regular Si-Si bond with added 2 F near the interface of SiO2 on relaxed Si0.25Ge0.75(001), 0.7 angstroms inside the Si₀.₂₅Ge₀.₇₅ from interface 2 by HSE06 (remark: one site in one model; not checked against measurements) => binding energy (positive if bound) relative to 2 separate atoms of interstitial F 8.6 Å into the Si0.25Ge0.75 (Fermi level at the VBM of Si0.25Ge0.75) 4.18 eV, binding energy (positive if bound) relative to 2 separate atoms of interstitial F 8.6 Å into the Si0.25Ge0.75 (Fermi level at mid-gap of Si0.25Ge0.75) 3.81 eV, binding energy (positive if bound) relative to 2 separate atoms of interstitial F 8.6 Å into the Si0.25Ge0.75 (Fermi level at the CBM of Si0.25Ge0.75) 2.97 eV